DFT results

| Formula | Case | Theory | Remark | Energy of the corresponding bulk at the same strain with respect to unstrained monoclinic (P21/c) bulk [meV per cation] |
|---|---|---|---|---|
| free-standing (101) slab of polar orthorhombic (Pca21) Hf₀.₅Zr₀.₅O₂ with 8 cation layers | polar axis c, Hf and Zr in alternate planes, at +3% biaxial strain, with 1 × (OH⁻ added on the positive face and H⁺ added on the negative face) per 39 Å² cell | PBEsol on r2SCAN+rVV10 geometries | not checked against measurements | 119.9 |
| free-standing (110) slab of polar orthorhombic (Pca21) ZrO₂ with 8 cation layers | polar axis c, at -3% biaxial strain, bare | PBEsol on r2SCAN+rVV10 geometries | not checked against measurements | 118.5 |